{"compound": "SrCu3O4 (strontium copper oxide)", "space_group": "No. 123", "method": "r2SCAN+rVV10", "shear modulus [GPa]": 47, "modulus of elasticity in tension [GPa]": 122}
{"compound": "BHS", "space_group": "No. 9", "method": "r2SCAN", "ρ [g/cm3]": 2.16, "formation energy with respect to competing phases [meV per atom]": 59, "cohesive energy E_c [eV/atom]": 4.18}
{"compound": "Rb-Sn-Bi compound RbSnBi", "space_group": "No. 186", "method": "r2SCAN with spin-orbit coupling", "r2SCAN spin splitting at the valence band maximum [meV]": 178, "CBM spin splitting (r2SCAN) [meV]": 29, "Rashba parameter at the conduction band minimum (r2SCAN) [eV Å]": 0.16, "fraction of the CBM spin texture along a single axis (r2SCAN) [%]": 50, "overall proportion of CBM spin polarization along one axis from r2SCAN [%]": 50}
{"compound": "BeGeLi2O4", "space_group": "No. 121", "method": "r2SCAN", "volume per atom [A^3/atom]": 9}